DFT results

An O atom (neighbours Zn at 2.00 Å (which has 5 O), In at 2.16 Å (6 O), In at 2.20 Å (6 O), In at 2.21 Å (6 O); 3.61 Å from the defect) at an O vacancy holding one H (charge -1; as H on metal; the missing O was bonded to 4 In; nearest metals In at 1.7 Å, In at 2.2 Å, In at 2.3 Å, In at 2.6 Å and In at 3.7 Å) in amorphous In-Ga-Zn oxide (In:Ga:Zn = 5:1:6) was studied in r²SCAN (remark: not checked against measurements; a learned potential made the glass; it may ionize in a larger cell; metals trap two of the electrons, and in HSE06 such forms are almost never as stable as charge +1; without the cell's charged background, about 0.2 eV higher per unit of positive charge; with the core hole its sign may differ), where its initial-state ΔBE(O 1s) vs. the O mean in the defect-free film equals -0.45 eV and its initial-state O 1s core-level shift (CLS) from the same atom's binding energy in the pristine structure equals -0.48 eV.